First-principles data

- TiAl (space group P4/mmm), L1_0 structure under [110] compression, free to relax in all other stress components: DFT (r2SCAN) Ti–Ti distance for the most elongated neighbor pair under 0% compressive strain 2.811 Å, Ti–Ti distance for the most elongated neighbor pair under 0.8% compressive strain 2.814 Å, Ti–Ti distance for the most elongated neighbor pair under 2% compressive strain 2.819 Å, Ti–Ti distance for the most elongated neighbor pair under 4% compressive strain 2.826 Å, Ti–Ti distance for the most elongated neighbor pair under 6% compressive strain 2.832 Å, Ti–Ti distance for the most elongated neighbor pair under 8% compressive strain 2.837 Å